According to RPBE//r²SCAN+rVV10, the reaction O-Ru(EtCp)* + N2H4 → O-Ru(NHNH2)* + EtCpH (co-reactant's ligand exchange; following O-H* + Ru(EtCp)(dmpd) → O-Ru(EtCp)* + Hdmpd; the grafted Ru is bonded to one O and one OH of the surface; dmpd = 2,4-dimethylpentadienyl) on α-cristobalite SiO2(101) with single silanols (one OH per surface Si) at 4.9 per nm² (1.63 nm² cell) (remark: not checked against measurements; the reference surface relaxed to a lower form) has an adsorption energy before reaction (negative if bound) of -0.96 eV, an E(separated products) − E(separated reactants) of 1.82 eV, a reaction energy at the most stable site found, from separated reactants to separated products of 1.64 eV, an energy of reaction from isolated reactants to adsorbed products, before any product desorbs of 0.06 eV and a ΔE_des of the gaseous product of 1.76 eV.
According to r²SCAN+rVV10, the reaction SiHCl3(g) → SiCl3* + H* (dissociative adsorption) at the two atoms of the upper terrace's last dimer (bare Si and bare Si) on rebonded SB steps on clean Si(001)-(2×1) (4.73 nm² cell) (remark: not checked against measurements; the steps were kept buckled, though a level form with spins is lower in some methods) has an adsorption energy before reaction (negative if bound) of -0.45 eV and a reaction energy relative to the separated reactants of -2.33 eV.